First-principles data

1. Sr2MgAg2 [C2/c]: DFT (r2SCAN) magnitude of the Mg quadrupole coupling constant 3.01 MHz, highest ν_NQR(Mg) 0.859 MHz, silver electric field gradient (Vzz) 6.53 ×10²¹ V/m², asymmetry parameter η of the Ag EFG tensor 0.68